[DFT (r2SCAN)] BaLu₂S₄ (P2/m, no. 10): static k value = 13.0
[DFT (r2SCAN)] SrCu2O2 (I41/amd): optical dielectric constant calculated with r2SCAN = 5.56